At the DFT-LDA level, K2In2PbSn (space group P4mm) (remark: doubtful) shows an average DOS within approximately ±0.4 eV of the Fermi level of 0.279 states/eV per atom.

According to DFT (PBEsol), BaSr2Bi2 (space group P-3m1) has an incompressibility of 26 GPa.